At the PBEsol on r2SCAN geometries level, an extra Na atom in organosilicate low-k glass (SiCOH) with one methyl group bonded to each Si (averaged over the lowest-energy site in each cell) (remark: not checked against measurements; the glass is a bond-switching model) shows a transition level above valence band (+1/0) of 4.69 eV.
According to r2SCAN+rVV10, Ga_W point defect in suspended monolayer 2H-WSe2 (remark: such values missed their lab check) has a transition level above valence band (+1/0) of -0.08 eV, a transition level below conduction band (+1/0) of 1.78 eV, a transition level relative to the vacuum level (+1/0) of -5.42 eV, a transition level above valence band (0/-1) of 1.00 eV, a transition level below conduction band (0/-1) of 0.71 eV and a transition level relative to the vacuum level (0/-1) of -4.35 eV.
According to r2SCAN, an extra Mg atom in organosilicate glass (SiCOH) with one methyl group to three Si (mean over cells' lowest sites) (remark: not checked against measurements; the glass is a bond-switching model) has a transition level above valence band (+2/0) of 3.28 eV.
According to HSE06, an adatom of Cu on free-standing monolayer 1T-SnS2 (remark: such values missed their lab check) has a transition level above valence band (+1/0) of 1.65 eV, a transition level below conduction band (+1/0) of 0.87 eV and a transition level relative to the vacuum level (+1/0) of -5.79 eV.
At the DD-RSH-CAM level, interstitial H in alpha-As2Te3 (C2/m) (remark: a lower state may be missing; spin-orbit coupling matters here, and is left out; this method missed its lab check) shows a transition level above valence band (+1/-1) of 0.33 eV and a transition level below conduction band (+1/-1) of 0.27 eV.
According to r2SCAN+rVV10 + spin-orbit coupling, Se-substitutional In in freestanding ML InSe (remark: the same atoms are lower as another defect; such values missed their lab check) has a transition level above valence band (+2/+1) of -0.31 eV, a transition level below conduction band (+2/+1) of 2.36 eV, a transition level relative to the vacuum level (+2/+1) of -6.55 eV, a transition level above valence band (+1/0) of 0.43 eV, a transition level below conduction band (+1/0) of 1.62 eV and a transition level relative to the vacuum level (+1/0) of -5.81 eV.
At the r2SCAN with HSE06 band edges level, interstitial C in YAG (Y3Al5O12) (Ia-3d) (remark: a lower state may be missing; an unsure finite-size correction; the host's gap may be too narrow) shows a transition level above valence band (+4/+2) of 2.66 eV and a transition level below conduction band (+4/+2) of 3.59 eV.
According to r2SCAN with HSE06 band edges, P in an interstitial position (P_i) in m-HfO2 (remark: a lower state may be missing; the host's gap may be too narrow) has a transition level above valence band (+3/+1) of 3.52 eV, a transition level below conduction band (+3/+1) of 2.17 eV, a transition level above valence band (+1/-1) of 4.07 eV, a transition level below conduction band (+1/-1) of 1.61 eV, a transition level above valence band (-1/-3) of 4.38 eV and a transition level below conduction band (-1/-3) of 1.31 eV.
At the r2SCAN with HSE06 band edges level, Ar in an interstitial position (Ar_i) in wurtzite AlN (P63mc, hexagonal) (remark: the carriers may be the host's own; a lower state may be missing; not converged with the cell's size; an unsure finite-size correction; the host's gap may be too narrow) shows a transition level above valence band (+2/+1) of 1.18 eV and a transition level below conduction band (+2/+1) of 4.42 eV.
At the HSE06 level, a Cr dopant on an In site (Cr_In) in wurtzite InN (P63mc, hexagonal) (remark: an unsure finite-size correction; less sure for a partly filled d or f shell; a charge may not be stable; this method missed its lab check) shows a transition level above valence band (+2/+1) of 0.01 eV and a transition level below conduction band (+2/+1) of 0.67 eV.
According to HSE06, a substitutional Bi dopant (Bi_C) in C (Fd-3m, cubic) (remark: spin-orbit coupling matters here, and is left out; not converged with the cell's size; the host's gap may be too narrow; this method missed its lab check) has a transition level above valence band (+1/0) of 4.57 eV and a transition level below conduction band (+1/0) of 0.73 eV.
At the dielectric-dependent range-separated hybrid r2SCAN level, Hf on Mo's site beside an adatom of H in free-standing monolayer 2H-MoS2 (remark: the same atoms are lower as another defect; such values missed their lab check) shows a transition level above valence band (+1/0) of 0.26 eV, a transition level below conduction band (+1/0) of 2.49 eV, a transition level relative to the vacuum level (+1/0) of -6.40 eV, a transition level above valence band (0/-1) of 1.18 eV, a transition level below conduction band (0/-1) of 1.57 eV and a transition level relative to the vacuum level (0/-1) of -5.48 eV.
At the dielectric-dependent range-separated hybrid r2SCAN level, Ge_S point defect in unsupported puckered 2D GeS (remark: the defect holds the carrier little better than the perfect sheet does; an unsure charge correction; a charge is only barely stable; such values missed their lab check) shows a transition level above valence band (-1/-2) of 3.13 eV, a transition level below conduction band (-1/-2) of 0.33 eV and a transition level relative to the vacuum level (-1/-2) of -3.02 eV.
According to DD-r2SCAN, the N-F pair (N_O–F_O) in ordered Hf0.5Zr0.5O2 (Pc, monoclinic) (atomically ordered alloy, global-minimum geometry for each charge state q) (remark: not checked against measurements) has a transition level above valence band (0/-1) of 5.82 eV, a pressure coefficient of the transition level's height above the valence band (0/-1) of 20 meV/GPa and a pressure coefficient of the transition level's depth below the conduction band (0/-1) of -6 meV/GPa.
According to HSE06, the vacancy-N pair (v_Mg–N_O) in rock-salt MgO (lowest-energy structure taken separately for each charge) (remark: not checked against measurements) has a transition level above valence band (-1/-2) of 2.23 eV, a pressure coefficient of the transition level's height above the valence band (-1/-2) of 14 meV/GPa and a pressure coefficient of the transition level's depth below the conduction band (-1/-2) of 50 meV/GPa.
At the r2SCAN level, Rh dissolved interstitially in a-SiCN:H with 39% H (averaged over the lowest-energy site in each cell) (remark: not checked against measurements; the glass is a bond-switching model) shows a transition level above valence band (+1/0) of 1.69 eV and a transition level above valence band (0/-1) of 1.88 eV.